the study of doping limits (r²SCAN, against HSE06's band edges) run on RhPSe (P213) finished: E_C − E_F at the n-type doping limit = 0.05 eV, p-type pinning level E_pin − E_VBM = 0.25 eV, min(n-type doping limit below CBM, p-type doping limit above VBM) = 0.05 eV
the study of doping limits (r²SCAN+rVV10, against HSE06's band edges) run on Ga3AsSe3 (No. 8) finished: E_C − E_F at the n-type doping limit = 0.183 eV
the study of doping limits (r²SCAN+rVV10, against HSE06's band edges) run on Mg5CdS6 (C2/m) finished: E_C − E_F at the n-type doping limit = 0.62 eV, p-type pinning level E_pin − E_VBM = -0.08 eV, min(n-type doping limit below CBM, p-type doping limit above VBM) = -0.08 eV
the study of doping limits (r²SCAN, against HSE06's band edges) run on AgCu2PSe4 (No. 121) finished: E_C − E_F at the n-type doping limit = 0.809 eV, p-type pinning level E_pin − E_VBM = -0.75 eV
the study of doping limits (r²SCAN, against HSE06's band edges) run on chalcopyrite zinc silicon phosphide finished: E_C − E_F at the n-type doping limit = -0.05 eV, p-type pinning level E_pin − E_VBM = -0.07 eV
the study of doping limits (r²SCAN, against HSE06's band edges) run on PZT 20/80 (Pb5ZrTi4O15) (No. 35) finished: E_C − E_F at the n-type doping limit = 0.83 eV, p-type pinning level E_pin − E_VBM = 0.50 eV
the study of doping limits (r²SCAN, against HSE06's band edges) run on NaBC (P63/mmc) finished: E_C − E_F at the n-type doping limit = 0.87 eV, p-type pinning level E_pin − E_VBM = -0.23 eV
the study of doping limits (r²SCAN, against HSE06's band edges) run on KZnP (No. 194) finished: E_C − E_F at the n-type doping limit = -0.38 eV, p-type pinning level E_pin − E_VBM = -0.76 eV, min(n-type doping limit below CBM, p-type doping limit above VBM) = -0.76 eV
the study of doping limits (r²SCAN, against HSE06's band edges) run on SrZrF6 (Cmme) finished: E_C − E_F at the n-type doping limit = 0.86 eV
the study of doping limits (r²SCAN, against HSE06's band edges) run on CaAs2O6 (No. 162) finished: E_C − E_F at the n-type doping limit = 0.77 eV, p-type pinning level E_pin − E_VBM = 1.50 eV
the study of doping limits (r²SCAN, against HSE06's band edges) run on vacancy-ordered double perovskite cesium hafnium iodide finished: E_C − E_F at the n-type doping limit = -0.02 eV
the study of doping limits (r²SCAN, against HSE06's band edges) run on CaLaMgTaO6 (No. 7) finished: E_C − E_F at the n-type doping limit = 1.17 eV, p-type pinning level E_pin − E_VBM = 2.26 eV